Simulation summary

Within r²SCAN ΔSCF on r²SCAN+rVV10 geometries, a surface Ru atom (bonded to 6 Al and 4 Ru, and to 2 O of the adsorbate; 0.1 Å above the adsorbate-free surface's top heavy atom) beside reacted O3 (split into 3 × O (on Al and Ru)) on clean (110)-oriented RuAl surface (coverage 1.00 per nm²) (remark: its lab check passed, but had no case like this; other products may be lower) is found to have a XPS chemical shift of Ru 3d5/2 from the substrate component of 0.82 eV, a Ru 3d5/2 XPS shift due to initial-state effects, measured from the substrate's own peak of 0.96 eV and a screening component of the substrate-referenced ruthenium 3d5/2 binding-energy shift of -0.14 eV.